Compound & Case & Functional & Remark & Result \\
\hline
polar orthorhombic (Pca21) HfO2 with Ce on 12.5% of the cation sites & (001) film at +2% biaxial strain, one quasi-random Hf28Ce4O64 cell & r²SCAN+rVV10 & - & average Bader charge per Ce atom 2.42 e; average Bader charge per Hf atom 2.73 e; average Bader charge per O atom -1.35 e \\
antipolar orthorhombic (Pbca) Hf0.5Zr0.5O2 with Ce on 6.25% of the cation sites & clamped to the polar phase's (111) plane at +1% biaxial strain, in its own lowest orientation, one quasi-random Hf15Zr15Ce2O64 cell & r²SCAN+rVV10 & - & average Bader charge per Ce atom 2.42 e; average Bader charge per Hf atom 2.73 e; average Bader charge per Zr atom 2.69 e; average Bader charge per O atom -1.35 e \\
m-phase ZrO2 (P21/c) with a cerium content of 6.25% of all cations & in-plane lattice fixed to the polar phase's (111) plane at -3% biaxial strain, most stable orientation of this phase, one Zr30Ce2O64 special quasirandom structure & r²SCAN+rVV10 & - & average Bader charge per Ce atom 2.40 e; average Bader charge per Zr atom 2.68 e; average Bader charge per O atom -1.33 e \\
m-phase HfO2 (P21/c) with a cerium content of 6.25% of all cations & in-plane lattice fixed to the polar phase's (001) plane at -3% biaxial strain, most stable orientation of this phase, one Hf30Ce2O64 special quasirandom structure & r²SCAN+rVV10 & - & average Bader charge per Ce atom 2.40 e; average Bader charge per Hf atom 2.71 e; average Bader charge per O atom -1.35 e \\
Ce-doped tetragonal ZrO2 (P42/nmc) with 12.5% of the cation sites substituted & in-plane lattice fixed to the polar phase's (001) plane at +2% biaxial strain, most stable orientation of this phase, one Zr28Ce4O64 special quasirandom structure & r²SCAN+rVV10 & the tetragonal cell is distorted, and is tetragonal only on average & average Bader charge per Ce atom 2.41 e; average Bader charge per Zr atom 2.68 e; average Bader charge per O atom -1.32 e \\